[r2SCAN+rVV10] chalcopyrite MgP₂Si: Hill-averaged shear modulus G_H = 36.88 GPa, Young's modulus E in the Hill approximation = 95.94 GPa, c11 = 130.7 GPa, c12 = 55.42 GPa, c13 = 67.93 GPa, c33 = 87.93 GPa
[DFT-LDA] rhombohedral GeSe: Hill-averaged shear modulus G_H = 36.45 GPa, Young's modulus E in the Hill approximation = 89.77 GPa, c11 = 127.7 GPa, c12 = 30.04 GPa, c13 = 35.30 GPa, c33 = 65.96 GPa